Calculated properties

Task: estimate the PBE0-D3(BJ)//ωB97X-D3(BJ) result for the vapor-phase conversion of RuCl2(CO)3 and CH3 into RuCl(CO)3 and CH3Cl by an abstraction mechanism (remark: the same calculation in ωB97M-V missed its lab check on transition metals' reaction enthalpies).
Answer: reaction enthalpy at 298 K -56.8 kJ/mol

Task: estimate the r2SCAN-D4//ωB97X-D3(BJ) result for the gas-phase formation of SiH<sub>2</sub>IN(CH<sub>3</sub>)<sub>2</sub> and HI from SiH<sub>2</sub>I<sub>2</sub> and HN(CH<sub>3</sub>)<sub>2</sub> by protonolysis.
Answer: reaction enthalpy at 298 K 5.5 kJ/mol

Task: estimate the CCSD(T)//ωB97X-D3(BJ) result for the gas-phase ligand exchange Ti(CH3)Cl3 + Al(C2H5)3 → Ti(C2H5)Cl3 + Al(C2H5)2(CH3) (remark: not checked against measurements).
Answer: reaction enthalpy at 298 K -16.4 kJ/mol

Q: What does PW6B95-D3(BJ)//ωB97X-D3(BJ) give for the gas-phase protolysis SiH(N(CH3)2)(OH)2 + H2O → Si(N(CH3)2)(OH)3 + H2?
A: The reaction enthalpy at 298 K is -107.9 kJ/mol.

Task: estimate the CCSD(T)//ωB97X-D3(BJ) result for the gas-phase ligand-exchange reaction In(C<sub>2</sub>H<sub>5</sub>)(CH<sub>3</sub>)<sub>2</sub> + Zn(C<sub>2</sub>H<sub>5</sub>)<sub>2</sub> → In(C<sub>2</sub>H<sub>5</sub>)<sub>2</sub>(CH<sub>3</sub>) + Zn(C<sub>2</sub>H<sub>5</sub>)(CH<sub>3</sub>) (remark: not checked against measurements).
Answer: reaction enthalpy at 298 K -4.4 kJ/mol

Task: estimate the PW6B95-D3(BJ)//ωB97X-D3(BJ) result for the vapor-phase oxidative addition of HBr at the metal center of Ru(dmbd)(CO)<sub>2</sub> leading to RuH(dmbd)Br(CO)<sub>2</sub> (dmbd: 2,3-dimethylbutadiene) (remark: the same calculation in ωB97M-V missed its lab check on transition metals' reaction enthalpies; the path may end in a higher isomer of the product).
Answer: reaction enthalpy at 298 K -102.5 kJ/mol

Task: estimate the r2SCAN-D4//ωB97X-D3(BJ) result for the gas-phase protolysis RhCl3 + HN(CH3)2 → Rh(N(CH3)2)Cl2 + HCl (remark: the same calculation in ωB97M-V missed its lab check on transition metals' reaction enthalpies; a ground state's spin is unsure).
Answer: reaction enthalpy at 298 K -63.5 kJ/mol

Q: What does r2SCAN-D4//ωB97X-D3(BJ) give for the gas-phase formation of Ir(OH)<sub>3</sub>F<sub>3</sub> and HF from Ir(OH)<sub>2</sub>F<sub>4</sub> and H<sub>2</sub>O by protonolysis (remark: the same calculation in ωB97M-V missed its lab check on transition metals' reaction enthalpies; strong spin-orbit coupling is left out)?
A: The reaction enthalpy at 298 K is -16.6 kJ/mol.

Q: What does r2SCAN-D4//ωB97X-D3(BJ) give for the gas-phase protolysis RhF6 + CH3SH → Rh(CH3S)F5 + HF (remark: the same calculation in ωB97M-V missed its lab check on transition metals' reaction enthalpies; spin-contaminated; a ground state's spin is unsure; a species has a lower, rearranged form)?
A: The reaction enthalpy at 298 K is -149.9 kJ/mol.

Q: What does PW6B95-D3(BJ)//ωB97X-D3(BJ) give for the addition reaction RuO<sub>4</sub> + GeH<sub>4</sub> → RuO<sub>2</sub>(GeH<sub>3</sub>O)(OH) in the gas phase (remark: not checked against measurements)?
A: The reaction enthalpy at 298 K is -264.1 kJ/mol.

Q: What does r2SCAN-D4//ωB97X-D3(BJ) give for the gas-phase insertion GeH4 + SiHCl → GeH3SiH2Cl?
A: The reaction enthalpy at 298 K is -216.1 kJ/mol.

Task: estimate the PBE0-D3(BJ)//ωB97X-D3(BJ) result for the gas-phase ligand exchange Ni(CH2CHCH2)Cp + In(CH3)3 → Ni(CH3)Cp + In(CH2CHCH2)(CH3)2 (remark: not checked against measurements).
Answer: reaction enthalpy at 298 K 101.2 kJ/mol